Calculations on a neutral aluminum-on-copper antisite defect (7-fold site) in intermetallic ScCu9Al2 (C2/m) (36-atom cell) with r²SCAN yield an average outward displacement of the defect's nearest neighbors of 0.003 Å and a maximum atomic displacement in the host lattice of 0.112 Å. Calculations on a neutral missing silicon atom (site 3 of 3) in ordered Si0.5Ge0.125Sn0.375 (Pmm2) (32-atom cell) with r²SCAN yield an average outward displacement of the defect's nearest neighbors of -0.374 Å and a maximum atomic displacement in the host lattice of 0.606 Å.